Calculated properties

GaO6Y3 (Cmc2_1, no. 36), 12 GPa | SevenNet-l3i5 (machine-learned potential) | lowest optical-branch frequency at the BZ center (negative for an imaginary mode): 91.06 cm⁻¹